Calculated properties

When chlorine interstitial defect in amorphous In-Ga-Zn oxide of metal composition In:Ga:Zn = 5:1:3 (at a site where it rests at charge -1 as a chloride ion, with Cl bonded to Zn at 2.49 Å, Zn at 2.72 Å, In at 2.74 Å, Fermi level at the conduction band minimum, against ½Cl2) is calculated with HISS (remark: a learned potential made the glass; not checked against measurements; one site in one model), the formation energy (charge -1) is -0.65 eV.
We ran rev-vdW-DF2 on the CH$_2$NC adsorbate on Mo(111) (remark: this method missed its lab check) and found that its formation energy (against CH4(g), NH3(g) and H2(g)) is 1.90 eV.